DFT results

At the PBE level, LiNi2O4Sc [P4/mmm] shows a ρ of 4.806 g cm⁻³, a mean nearest-neighbour distance of 1.994 angstrom, a lattice parameter a of 3.671 angstrom, a c of 5.981 angstrom and a mean Ni-site bond distance (CN = 4) of 1.868 angstrom.

At the PBE level, As2Ga7Sb5 [R3m] shows a ρ of 5.239 g cm⁻³, a mean nearest-neighbour distance of 2.602 angstrom, a lattice parameter a of 4.309 angstrom, a c of 73.74 angstrom and a mean Ga-site bond distance (CN = 4) of 2.638 angstrom.

At the PBE level, AgInSe [P4/mmm] shows a ρ of 5.776 g cm⁻³, a mean nearest-neighbour distance of 2.795 angstrom, a lattice parameter a of 3.753 angstrom, a c of 6.159 angstrom and a mean Ag-site bond distance (CN = 4) of 2.653 angstrom.

At the PBEsol level, PbSeTeZn [P3m1] shows a ρ of 6.312 g cm⁻³, a mean nearest-neighbour distance of 2.661 angstrom, a lattice parameter a of 4.108 angstrom, a c of 8.623 angstrom and a mean Zn-site bond distance (CN = 4) of 2.531 angstrom.

At the PBE level, SnO2 [P6222] shows a ρ of 3.592 g cm⁻³, a mean nearest-neighbour distance of 1.949 angstrom, a lattice parameter a of 6.030 angstrom, a c of 6.637 angstrom and a mean Sn-site bond distance (CN = 4) of 1.949 angstrom. In experiments on SnO2 (cassiterite, P42/mnm), the density is 7 g/cm³ (synthetic).

According to PBEsol, B2 ScAg [Pm-3m] has a ρ of 6.555 g cm⁻³, a mean nearest-neighbour distance of 2.930 angstrom, a lattice parameter a of 3.383 angstrom and a mean Ag-site bond distance (CN = 8) of 2.930 angstrom. When it is measured, a = 3.412 Å (CsCl type, 298 K).

At the PBEsol level, NbOs2 [Fd-3m] shows a ρ of 16.70 g cm⁻³, a mean nearest-neighbour distance of 2.700 angstrom, a lattice parameter a of 7.222 angstrom and a mean Os-site bond distance (CN = 6) of 2.553 angstrom.

According to PBEsol, ordered Sn0.25Si0.75 [P3m1] has a ρ of 3.619 g cm⁻³, a mean nearest-neighbour distance of 2.418 angstrom, a lattice parameter a of 4.015 angstrom, a c of 6.671 angstrom and a mean Sn-site bond distance (CN = 4) of 2.542 angstrom.

According to r²SCAN, ordered Zn2Sn0.5Si0.5O4 [I-4] has a ρ of 5.133 g cm⁻³, a mean nearest-neighbour distance of 1.836 angstrom, a lattice parameter a of 7.158 angstrom, a c of 6.773 angstrom and a mean Sn-site bond distance (CN = 4) of 1.942 angstrom.

According to PBE, c-AsB (under biaxial strain of -0.8% in the (001) plane) has a ρ of 5.149 g cm⁻³, a mean nearest-neighbour distance of 2.079 angstrom, a shortest B–neighbor distance in the first coordination shell of 2.079 angstrom, a longest B bond length in the first coordination shell of 2.079 angstrom and a strain component in the direction normal to (001) of 0.387 %. Experiment gives unstrained AsB (F-43m) a density of 5.22 g/cm³.

At the r2SCAN+rVV10 level, BN [P-6m2] shows a ρ of 2.357 g cm⁻³, a mean nearest-neighbour distance of 1.445 angstrom, a lattice parameter a of 2.502 angstrom, a c of 6.450 angstrom and a shortest interatomic distance involving B of 1.445 angstrom. Measurements on it find a = 2.504, c = 6.674 Å (α-BN, graphite type). Measurements on BN (phase not stated) find a density of 2.2 g/cm³ (vapour-deposited, anisotropic).

At the PBEsol level, HfMoO8Ti2 [C222] shows a ρ of 5.612 g cm⁻³, a mean nearest-neighbour distance of 1.974 angstrom, a lattice parameter a of 5.491 angstrom, a lattice constant b of 9.785 angstrom, a c of 5.487 angstrom and a mean Mo-site bond distance (CN = 6) of 1.981 angstrom.

At the r²SCAN level, Hf2GeSiO8 [Imm2] shows a ρ of 7.710 g cm⁻³, a mean nearest-neighbour distance of 1.857 angstrom, a lattice parameter a of 6.426 angstrom, a lattice constant b of 6.498 angstrom, a c of 6.041 angstrom and a mean Hf-site bond distance (CN = 6) of 2.056 angstrom.

According to PBEsol, TlAlTi2S6 [Pmm2] has a ρ of 3.584 g cm⁻³, a mean nearest-neighbour distance of 2.295 angstrom, a lattice parameter a of 4.688 angstrom, a lattice constant b of 9.217 angstrom, a c of 5.570 angstrom and a mean Al-site bond distance (CN = 4) of 2.273 angstrom.

According to PBE, ordered PbS0.5Te0.5 [Pm] has a ρ of 7.178 g cm⁻³, a mean nearest-neighbour distance of 2.907 angstrom, a lattice parameter a of 4.621 angstrom, a lattice constant b of 4.436 angstrom, a c of 6.481 angstrom and a cell angle beta (conventional cell) of 91.81 degrees.

At the PBEsol level, ordered Sn0.5Si0.5TiO4 [Cmm2] shows a ρ of 5.063 g cm⁻³, a mean nearest-neighbour distance of 1.869 angstrom, a lattice parameter a of 6.407 angstrom, a lattice constant b of 6.408 angstrom, a c of 5.919 angstrom and a mean Ti-site bond distance (CN = 6) of 1.960 angstrom.